DFT results

With HSEsol, we obtain for magnesium replacing silicon in α-quartz silicon(IV) oxide in No. 154 (ground-state configuration in each charge state) (remark: the supercell may bias an open shell's anisotropy; not checked against measurements) a lowest principal value of the elastic dipole (positive if it expands the crystal) (charge -1, Fermi level at the valence band top) of -1.2 eV, a middle principal value of the elastic dipole (positive if it expands the crystal) (charge -1, Fermi level at the valence band top) of 1.7 eV and a highest principal value of the elastic dipole (positive if it expands the crystal) (charge -1, Fermi level at the valence band top) of 6.6 eV.
With PBEsol on r²SCAN+rVV10 geometries, we obtain for Ge in place of Al at the 180° domain wall on (11-20) in wurtzite AlN (the armchair inversion boundary, charge +1, one defect per 107 Å² of wall, wall moving held flat) (remark: not checked against measurements) a barrier for the same area of wall without the defect of 1.873 eV.
Calculations on interstitial Cu in amorphous SiOCN containing 11% H (net charge +2, mean of per-cell minimum-energy sites) with r2SCAN meta-GGA (remark: this method missed its lab check; the glass is a bond-switching model) yield a distance from Cu to its nearest atom of 1.98 Å.
With rev-vdW-DF2, we obtain for GaCl3 on unpassivated TiN(100) (coverage 0.86 per nm², reacted: split into GaCl (on Ti) and 2 × Cl (on Ti), 2 Ga-Cl bonds opened) (remark: the same calculation in r2SCAN+rVV10 missed its lab check; counts from the monomer, though the vapour can be largely dimers; other products may be lower) a reactive adsorption energy from the gas (negative if exothermic) of -3.25 eV.
With rev-vdW-DF2//r²SCAN+rVV10, we obtain for the reaction H* + H* → H2(g) (recombinative desorption) at neighbouring atoms of two dimers in one row (Si-H and Si-H) on otherwise clean Si(001)-(2×1) with one As substituent in the nearest equivalent top site unbonded to the site (2.36 nm² surface cell) (remark: not checked against measurements; a bare dimer is flat rather than buckled in some state) a reaction energy (to the separated products) of 1.60 eV and a reaction energy (to the adsorbed products, before desorption) of 1.98 eV.
With ωB97X-D3(BJ), we obtain for the silyl-transfer reaction CuCl + SiH4 → Cu(SiH3) + HCl in the gas phase an activation entropy at 298 K and 1 bar (from separated reactants, singlet path) of -109.0 J/(mol K) and a zero-point contribution to the activation enthalpy (from separated reactants, singlet path) of -5.2 kJ/mol.
With ωB97M-V/SMD//B3LYP-D4, we obtain for aqueous Si((CH2)3NH2)(OH)2-OSiH3 (before any attack on the bond shown by the dash) a Si-O Wiberg bond order (bond to the leaving group) of 0.70, an intrinsic atomic orbital charge on the central Si of 1.84 e, an intrinsic atomic orbital charge on the leaving O of -1.02 e, a HOMO energy of -9.745 eV and a LUMO energy (may be a diffuse state) of 0.860 eV.
Calculations on the etch step (*N)3Si(NH2) + HF(g) + HF(g) → (*N)2SiF(NH2) + *NH + HF(g) (HF breaking the Si-N back bond, with a second HF as the proton's relay) on β-Si3N4(10-10) with 4.5 NH2 and 4.5 NH per nm² (1.32 nm² cell) with transition-state theory on r²SCAN+rVV10 (remark: this method missed its lab check on barriers; a higher saddle may lie on the way; a lower adsorbed state, with the proton already passed, may exist; a lower path may exist; a proton is already shared or passed in the adsorbed state; the saddle covers only a later part of the step) yield a log10 of the rate constant of crossing the barrier in s⁻¹ (from the adsorbed state, 25 °C) of -21.3, a log10 of the rate constant of crossing the barrier in s⁻¹ (from the adsorbed state, 250 °C) of -6.5 and a log10 of the rate constant of crossing the barrier in s⁻¹ (from the adsorbed state, 600 °C) of 1.5.